Calculated properties

| compound | space group | method | remark | energy of formation [eV/atom] |
|---|---|---|---|---|
| TaVSi3C5 | P3m1, trigonal | PBEsol | - | -0.03 |
| CrFeAl | I4mm, tetragonal | r²SCAN-L | doubtful: it includes the strain energy of another functional's geometry | -0.11 |
| ULa2O6 | P-3m1, trigonal | r2SCAN | - | -3.60 |
| OsTeSe | P2/m, monoclinic | optB88-vdW | doubtful: it includes the strain energy of another functional's geometry | -0.05 |
| HfPt3Se6Te2 | P3m1, trigonal | SCAN+rVV10 | - | -0.73 |
| C12H4F4Cl2Se2 | P-1, triclinic | r²SCAN+D3(BJ) | - | -0.31 |
| FeNb2O6 | P42/mnm | HSE06 | - | -2.52 |
| BaLaPd2As2 | P-3m1, trigonal | LDA | doubtful: it includes the strain energy of another functional's geometry | -1.12 |
| BaGeBi2 | Cmcm, orthorhombic | PET-MAD-S 1.6 (machine-learned potential) | doubtful: it relaxed to a cell whose proportions differ from the given one's by over 8% | -0.37 |
| TiZr3Pt4 | Pmmm, orthorhombic | PBEsol | - | -0.90 |
| CoNiAl2 | P4/mmm, tetragonal | SCAN | doubtful: it includes the strain energy of another functional's geometry | -0.72 |
| Zn2SeS | P-4m2 | PBEsol | - | -0.73 |